First-principles data

Crystal; System; Functional; Remark; Result
Si(111) with each surface Si atom capped by one hydrogen atom; reaction Si-H* + SiCl4 → Si-SiCl3* + HCl (ligand exchange on a hydrogen-ended surface), 1.15 nm² cell; r2SCAN+rVV10; -; "zero-point energy correction to the activation barrier from the adsorbed state -0.09 eV; ZPE correction to the TS energy (relative to separated reactants) -0.08 eV; zero-point energy correction to the adsorption energy before reaction 0.01 eV; ΔE_ZPE of reaction, separated products minus separated reactants -0.05 eV"
β-Si3N4(0001), surface coverage 6.0 NH2 nm⁻² and 6.0 NH nm⁻²; reaction N-H* + AlMe2(OiPr) → N-AlMe(OiPr)* + CH4 (first ligand exchange), 1.50 nm² cell; r2SCAN+rVV10; -; "zero-point energy correction to the activation energy from the adsorbed state -0.11 eV; ZPE correction to the transition state energy, referenced to the separated reactants -0.08 eV; zero-point energy correction to the adsorption energy before reaction 0.03 eV; ZPE contribution to the overall reaction energy, with reactants and products both at infinite separation -0.02 eV"
Si0.5Ge0.5(100)-(2×1), with one H on each dimer atom; reaction Si-H* + SiMe3(NMe2) → Si-SiMe3* + HNMe2 (ligand exchange on a hydrogen-ended surface), 1.22 nm² cell; r2SCAN+rVV10; one random arrangement of the alloy; "zero-point energy correction to the activation energy from the adsorbed state 0.11 eV; ZPE correction to the transition state energy, referenced to the separated reactants 0.11 eV; zero-point energy correction to the adsorption energy before reaction 0.01 eV; ZPE contribution to the overall reaction energy, with reactants and products both at infinite separation 0.12 eV"
otherwise clean Ge(001)-(2×1) surface; reaction CH3* + H* → CH4(g) (recombinative desorption) at the two atoms of one dimer (Ge-CH3 and Ge-H), 2.56 nm² cell; r2SCAN+rVV10; -; "ZPVE correction to the activation barrier -0.10 eV; ZPE correction to the reaction energy, with separated products as the final state 0.02 eV"